Calculated properties

## complex of O with a Si dangling bond (three Si neighbors) in the vicinity of the Si(001)/HfSiO4 interface, 0.6 Å into the silicon from its lower (001) interface with HfSiO4 (interface 2)
HSE06 results
remark: one site in one model; the site was built around H, so may be tight; a lower structure may be missing; the defect moves or rebonds away from this site; not checked against measurements
binding energy (positive if bound) relative to a free O atom (charge 0 before and after): 4.54 eV